Simulation summary

crystal  case  functional  nearest-neighbor distance from the molecule's Cl to inhibitor H [Å]  nearest-neighbor distance from the molecule's Hf to inhibitor O [Å]  precursor Hf height above the top non-hydrogen atom of the undisturbed layer [Å]  q_Bader of the adsorbed molecule [e]
bare W(110)  HfCl4 adsorbed on a full inhibitor layer of phenylphosphonic acid (bound by PhPO3H2 → PC6H6O3* + ½ H2; 2.0 per nm²), 1.48 nm² cell  r2SCAN+rVV10  2.50  2.25  0.5  -0.09